DFT results

1. adsorbed CH3CH2CH3 on Mo(321): r2SCAN+rVV10//rev-vdW-DF2 (remark: the same calculation in rev-vdW-DF2 missed its lab check) surface binding energy of the adsorbate, E_b (negative if bound) -0.73 eV, ΔE_form (ref. CH4(g) and H2(g)) 0.78 eV